Calculated properties

Al(CH3)3 adsorbed on Mo(321) already carrying 3.6 N(CH3)2 adsorbates per square nanometre, in-plane cell area 1.11 nm² | rev-vdW-DF2 (remark: this method missed its lab check on clean surfaces; the layer rearranges into a higher form than its reference, and a lower one may exist; an adsorbed state may be short-lived; it may split as it lands) | adsorption energy (negative if bound): -0.63 eV | change in adsorption energy from the clean surface (positive if weaker): 1.84 eV
Ir(111) with a quarter monolayer of O adsorbed at fcc hollows in a (2×2) pattern, N atom (bonded to 2 C and Si) of intact adsorbed SiH3(NEt2), coverage 0.98 × 10¹⁴ cm⁻² | r2SCAN ΔSCF on r2SCAN+rVV10 geometries (remark: not checked against measurements; at best metastable, as a reacted form is lower) | core-level N 1s binding-energy shift (relative to N bonded to 2 C and Si in gaseous SiH3(NEt2), after adding the adsorbate-free surface's work function): -0.08 eV | initial-state part of the N 1s shift (relative to N bonded to 2 C and Si in gaseous SiH3(NEt2), after adding the adsorbate-free surface's work function): 2.33 eV | final-state (screening) part of the N 1s shift (relative to N bonded to 2 C and Si in gaseous SiH3(NEt2), after adding the adsorbate-free surface's work function): -2.41 eV
amorphous oxide of In and Ga in the atomic ratio 3:1, O atom (bonded to 4 In; 3.97 Å from the defect) at interstitial H (charge -1; as H on metal; nearest metals In at 1.8 Å, In at 2.1 Å, In at 2.3 Å, In at 2.8 Å and In at 3.5 Å) | HSE06 on r2SCAN geometries (remark: such values missed their lab check; a learned potential made the glass; usually not the lowest form at this charge) | quadrupole coupling C_Q of ¹⁷O: -1.45 MHz
adsorbed SiCl4 on Rh(100) | rev-vdW-DF2 | shortest bond from adsorbate Cl to surface Rh: 2.63 Å | longest Cl-Si bond length within the adsorbate: 2.06 Å
the reaction Si3H8* → SiH3SiHSiH3* + H* on Ni/Si-terminated NiSi(111) precovered with 8.6 CO per nm², 1.16 nm² cell | harmonic transition-state theory on rev-vdW-DF2 (remark: this method missed its lab check on clean surfaces' barriers; the surface itself rearranges; the layer rearranges into a higher form than its reference, and a lower one may exist; the barrier may be too high, as the path starts above the reactants' lowest state) | log10 of the backward rate constant in s⁻¹ (300 °C, per site at unit coverages): 0.6
WS2, lattice S atom given an initial recoil energy, 2H structure, 3-fold W coordination, 150 atoms per simulation cell, 0 K, r2SCAN+rVV10 lattice, initial velocity ≈3° from [10-10] and 65° from one of the atom's outgoing bond vectors, along a line missing the W 3.7 Å ahead by 1.4 Å, single 24.8 eV recoil event | RPBE on r2SCAN geometries (remark: not checked against measurements; may be off, as a trajectory didn't conserve energy well) | potential energy over the perfect crystal's (at the trajectory's highest frame): 19.18 eV
GaAl3P4 (space group P-43m), Ni on Ga's site, an ordered alloy, with the pure elements as reservoirs | HSE06 (remark: a hybrid suits this metal reservoir poorly; not checked against measurements) | formation energy with Fermi level in mid gap: 1.41 eV | most stable charge with Fermi level in mid gap: -1 e | formation energy with Fermi level at valence band top (charge 0): 1.89 eV | formation energy with Fermi level at valence band top (charge -1): 2.56 eV | formation energy with Fermi level at valence band top (charge -2): 4.58 eV
β-Si3N4(0001) surface terminated with 6.0 NH2 and 6.0 NH per nm², band of the antisymmetric Si-N stretch of N bonded to Hf and two Si (one mode per cell) at the reacting site after the step N-H* + HfCl4 → N-HfCl3* + HCl, in-plane cell area of 1.5 nm² | rev-vdW-DF2 (remark: not checked against measurements; the product may have lower forms) | infrared intensity (per cell, field normal to the surface): 53 km/mol
wurtzite AlN (space group P6_3mc, #186), oxygen–zirconium defect pair (ON–ZrAl), charge +1, spin 1/2, about Cs symmetry, nucleus: Zr with 4 N at 2.04 to 2.69 Å and 1 O at 2.20 Å, part of the defect and with the most spin | r2SCAN on HSE06 geometries (remark: hardly checked against measurements for such a metal; much of the isotropic part may be the PAW potential's error; the isotropic part is numerically unsure by about 3 MHz; the orbital term is left out, and may be large; the isotropic part lacks core polarization; in a test radical the isotropic part was over 25% off the all-electron value) | isotropic ⁹¹Zr hyperfine coupling a: 95.3 MHz
ordered Hf0.5Zr0.5O2 (space group Pc, #7), aluminum–hydrogen defect pair (Al(Hf)–H(i)), polar orthorhombic phase, Hf and Zr in alternate (001) planes, charge +1, spin 1/2, about C1 symmetry, nucleus: Al with 6 O at 1.86 to 2.14 Å and 1 H at 2.13 Å, part of the defect, 2.14 Å from the atom with the most spin | HSE06 (remark: a lower, rearranged state exists; the isotropic part lacks core polarization) | principal ²⁷Al hyperfine value (smallest in size): -11.1 MHz | principal ²⁷Al hyperfine value (middle in size): -13.9 MHz | principal ²⁷Al hyperfine value (largest in size): -14.1 MHz
a single W adatom on Pt(111) with a quarter monolayer of N | PBEsol (remark: not checked against measurements; the adatom is metastable, as it's lower once it enters or rearranges the surface; it may sink or react before it hops; the added element's arrangement is assumed) | hopping diffusion barrier in the easiest direction: 1.273 eV
zinc-blende GaP (space group F-43m), Au on Ga's site | r2SCAN with HSE06 band edges | zero phonon line (hole capture at charge -2): 1.24 eV | relaxation energy (hole capture at charge -2): 0.11 eV | mean phonon energy (hole capture at charge -2): 32 meV | lower bound on the Huang Rhys factor (hole capture at charge -2): 3.4 | classical barrier to nonradiative capture (hole capture at charge -2): 2.88 eV | emission width at 300 K (hole capture at charge -2): 0.19 eV
Ga DB (N_3 back-bonds) with added H near the Al2SiO5/GaN(0001) interface, 0.8 Å deep in GaN, interface 1, Ga-face (0001) GaN/Al2SiO5 | r²SCAN (remark: one site in one model; a lower structure may be missing; a form with H as a separate proton is probably lower; not checked against measurements) | binding energy (positive if bound) relative to a free H atom (charge 0 before and after): 3.16 eV | binding energy (positive if bound) relative to a free H atom (Fermi level at the VBM of GaN): 0.92 eV
hydroxylated α-Al2O3(0001) (15.3 bridging OH/nm²), C atom (in a molecule with no bond to the surface; bonded to 2 C and S) of intact adsorbed PhSH, coverage 0.73 × 10¹⁴ cm⁻² | r2SCAN+rVV10 | bond length C-C: 1.40 Å | bond length C-S: 1.77 Å | height above the adsorbate-free surface's top heavy atom: 3.1 Å
α-cristobalite SiO2(101) with 4.9 single silanols per nm², etch step (*O)3SiF + HF(g) + H2O(g) → (*O)2SiF2 + *OH + H2O(g) (HF breaking the Si-O back bond, with H2O as the proton's relay; biaxially strained by +2%), 1.70 nm² cell | HSE06-D3(BJ)//r2SCAN+rVV10 with a CCSD(T) cluster correction (remark: r2SCAN+rVV10 missed its lab check on barriers; a better way to the gas may need less; a higher saddle may lie on the way; a lower path may exist) | overall barrier (largest rise from any state to a later one, desorption included): 1.38 eV
α-quartz GeO2 (space group P3_121, #152), aluminum–hafnium defect pair (AlGe–HfGe), charge 0, spin 1/2, about C1 symmetry, nucleus: Al with 4 O at 1.71 to 1.81 Å, part of the defect, 1.81 Å from the atom with the most spin | PBEsol on HSE06 geometries (remark: HSE06, which gave the structure, may spread the hole too far; the isotropic part lacks core polarization) | isotropic ²⁷Al hyperfine coupling a: -26.2 MHz | axial ²⁷Al hyperfine coupling b (A∥ = a + 2b): 0.45 MHz